First-principles data

RuCrTa$_{2}$ (P4/mmm, No. 123) was studied in HISS (remark: without LO-TO splitting), where its top zone-centre optical mode equals 333 cm⁻¹. Within GGA-PBEsol, Ta$_{4}$Si$_{2}$CN (P$\bar{3}$m1, No. 164) (remark: without LO-TO splitting) is found to have a top zone-centre optical mode of 648 cm⁻¹.